Calculated properties

MgO, platinum-on-magnesium substitution, charge 0, spin 1, about Oh symmetry, nucleus: Mg with 6 O at 2.02 to 2.11 Å, 4.25 Å from the atom with the most spin, mean of 6 alike by DFT-HSE06 (remark: the isotropic part lacks core polarization) => A_iso(²⁵Mg) -2.29 MHz, axial component b of the ²⁵Mg hyperfine tensor (A∥ = A_iso + 2b) -0.26 MHz